Simulation summary

underdense amorphous InGaZnO4 of density 5.53 g/cm³, O atom (bonded to 2 In and 1 Zn; 2.70 Å from the defect) at interstitial H (charge -1; as H on metal; nearest metals In at 2.0 Å, In at 2.0 Å, Zn at 2.4 Å, Zn at 2.9 Å and In at 3.1 Å) / LAK on r2SCAN geometries (remark: such values missed their lab check; a learned potential made the glass; usually not the lowest form at this charge) / C_Q(¹⁷O): 4.07 MHz
TiSi2 (Fddd), P trapped at a vacancy of Ti / PBEsol on rescaled r2SCAN geometries (remark: not checked against measurements; a lower, broken-up form of the interstitial isn't counted) / log₁₀(N_vac/N_host) for a trapped P fraction of 0.5 at T = 100 °C: -35.1 / log₁₀(N_vac/N_host) for a trapped P fraction of 0.5 at T = 400 °C: -19.5 / log₁₀(N_vac/N_host) for a trapped P fraction of 0.5 at T = 800 °C: -12.3